DFT results

Task: estimate the optB88-vdW result for Pb5SnSSe5 (P1, triclinic).
Answer: calculated largest spacing between adjacent energy levels near the Fermi level 0.279 eV and calculated E_gap (HOMO-LUMO) 0.279 eV

Task: estimate the MACE-MPA-0 (machine-learned potential) result for In3AlGa3P2As5 (Cm).
Answer: incompressibility 63 GPa